Calculated properties

Q: What does LAK on r2SCAN geometries give for a Ga atom (bonded to 6 O; 2.78 Å from the defect) at interstitial H (charge -1; as a hydroxyl; nearest metals Ga at 2.4 Å, In at 2.5 Å, In at 2.6 Å, Ga at 2.6 Å and Ga at 2.8 Å) in In-Ga-O in the amorphous phase (In:Ga at. ratio 1:1) (remark: such values missed their lab check; a learned potential made the glass; it may ionize in a larger cell; metals trap two of the electrons, and in HSE06 such forms are almost never as stable as charge +1; includes a lasting rearrangement of the glass)?
A: The quadrupole coupling C_Q of ⁷¹Ga is -16.6 MHz.

Task: estimate the r2SCAN+rVV10 result for the reaction N-SiH(NMe2)2* + NH2 → N-SiH(NMe2)(NMeCH2)* + NH3 (hydrogen abstraction by a radical; following N-H* + SiH(NMe2)3 → N-SiH(NMe2)2* + HNMe2; the grafted Si is bonded to one NH of the surface) on NH2/NH-terminated β-Si3N4(0001) (6.0 and 6.0 nm⁻², respectively) (1.50 nm² cell) (remark: not checked against measurements; no other adsorption site was searched).
Answer: adsorption energy before reaction (negative if bound) -0.14 eV